Simulation summary

Within GGA-PBEsol, the (11-20) face of CuRu3Ta2Ti2 [R3m, No. 160] (8.7 Å thick) is found to have an E_vac − EF of 4.54 eV.
The (110) surface of TiNi3Zn2 [P4/mmm] (7.7 Å film) was studied in r²SCAN, where its electronic density of states near the Fermi level (within about 0.2 eV) equals 0.646 states/eV per atom.
Within HSE, Cu replacing Zn in zinc peroxide (ZnO2) [Pa-3, No. 205] (1-in-16 replacement) is found to have a calculated gap between the highest occupied and lowest unoccupied levels of 2.534 eV, a total spin moment per cell of 1 μ_B and a largest single-site spin moment (m_max) of 0.760 μ_B.
Within HISS, MoGaO3 [C2/c] (remark: not the ground state) is found to have an electron effective mass of 0.43 m_0.
Al3RhMg3Si2 [P-62m, No. 189] was studied in GGA-PBEsol, where its incompressibility equals 90 GPa.
Within GGA-PBEsol, Ga2Zn2Eu [P4/nmm, No. 129] is found to have an electron spin polarization in an energy window around EF of 75.89 % and a largest single-site spin moment (m_max) of 6.724 μ_B.
A two-dimensional structure of HBiSe2O6 [Cc, No. 9] (3 layers thick) was studied in DFT-LDA (remark: doubtful), where its E_vac − E_VBM equals 5.83 eV.
A neutral Te vacancy (site 2 of 2) in a sheet of Mo5Se8Te2 (30-atom cell) was studied in r²SCAN (remark: doubtful), where its conduction band minimum below the vacuum level equals 4.46 eV.
Within r²SCAN, Co replacing Ir (next to 4 In and 8 Ir) in AlInIr6 [P4/mmm, No. 123] (1-in-24 replacement) is found to have an electronic density of states near the Fermi level (within about 0.4 eV) of 0.919 states/eV per atom, an electron spin polarization in an energy window around EF of -2.75 %, a total spin moment per cell of 1.967 μ_B and a largest single-site spin moment (m_max) of 1.881 μ_B.
Mn2VSe3 [Pm, No. 6] was studied in HSE, where its calculated largest Eg near the Fermi energy equals 0.615 eV, its calculated gap between the highest occupied and lowest unoccupied levels equals 0.615 eV and its largest single-site spin moment (m_max) equals 4.156 μ_B.
Within SOGGA11, Al2IrRu3Ta2 [P4mm, No. 99] is found to have an electronic density of states near the Fermi level (within about 0.4 eV) of 0.549 states/eV per atom.
The (001) face of zirconium disulfide (ZrS2) [Fd-3m, No. 227] (12.9 Å thick) was studied in r2SCAN+SOC, where its calculated bandgap energy equals 0.84 eV. When bulk ZrS2 (P-3m1) is measured, the band gap is 1.82 eV.
Within GGA-PBEsol, a neutral P-on-Pd antisite (site 1 of 3) in Pd3MgP [P-1, No. 2] (30-atom host supercell) is found to have an electronic density of states near the Fermi level (within about 0.4 eV) of 0.389 states/eV per atom.
Within r²SCAN, Mn replacing Ir in IrTi2Si2 [C2/m, No. 12] (1-in-6 replacement) is found to have an electronic density of states near the Fermi level (within about 0.4 eV) of 0.600 states/eV per atom.
The (11-20) face of AuBa2P [R-3m, No. 166] (9.3 Å thick) was studied in HSEsol+SOC, where its E_vac − E_VBM equals 3.47 eV.
GaNiLa [P63/mmc, No. 194] was studied in HSEsol, where its electronic density of states near the Fermi level (within about 0.2 eV) equals 0.751 states/eV per atom.
Rh2CoSe4 [Fd-3m, No. 227] was studied in SevenNet-0 (machine-learned potential), where its Poisson's ratio (Voigt–Reuss–Hill average) equals 0.406, its longitudinal sound speed in the polycrystalline material equals 3.896 km/s, its transverse acoustic velocity vT in polycrystalline form equals 1.553 km/s and its Debye temperature from elastic constants equals 195.1 K.
The (010) face of Al3Ga3Sb2PAs3 [Cm, No. 8] (18.4 Å thick) was studied in HLE16, where its conduction band minimum below the vacuum level equals 4.61 eV.
Within GAM, vanadium replacing Ta in Ni3Ta [P63/mmc, No. 194] (1-in-6 replacement) is found to have a ΔE_sub of 0.52 eV.
Al11Co7Ge [P1, No. 1] (near configuration) was studied in PET-OMAD-S (machine-learned potential), where its pair interaction energy (negative = attractive) equals 0.339 eV.
Within r²SCAN, the (111) surface of L12 Ni3Ge [Pm-3m] (4.1 Å film) is found to have an electronic density of states near the Fermi level (within about 0.2 eV) of 1.413 states/eV per atom.
Within PBEsol+D3(BJ), Bi substituting for Sb (7-fold site) in Ba5Sb4 [P21/c] (1 in 16) (remark: doubtful: it includes the strain energy of another functional's geometry) is found to have a ΔE_sub of 0.27 eV.
Within HSE, a neutral F-site vacancy in CuMgNaF6 [P312, No. 149] (27-atom host supercell) (remark: doubtful) is found to have a calculated largest Eg near the Fermi energy of 2.793 eV.
A neutral Ge-site vacancy (site 2 of 4) in Ge4Bi3InTe10 [Pm, No. 6] (36-atom host supercell) was studied in DFT-LDA, where its electronic density of states near the Fermi level (within about 0.4 eV) equals 0.311 states/eV per atom.